First-principles data

| Crystal | Case | Method | Remark | Stable charge with the Fermi level at the VBM of Si0.75Ge0.25 [e] | Stable charge with the Fermi level at the CBM of Si0.75Ge0.25 [e] |
|---|---|---|---|---|---|
| interstitial H near SiO2 on Si-strained Si0.75Ge0.25(110) | z = 9.4 Å into Si0.75Ge0.25 from interface 2, at charge +1 1 Ge and 1 Si neighbours, at charge -1 1 Si neighbours | HISS | one site in one model; shallow levels aren't counted; includes a wider rearrangement of the stack; its depth differs with its charge | 1 | -1 |
| S on Si's site near the interface of pseudomorphic Si0.75Ge0.25 on Si(001) | Si0.75Ge0.25 side of interface 1, depth 2.1 Å, 4 Si first neighbours | TASK | one site in one model; shallow levels aren't counted | 2 | 0.00 |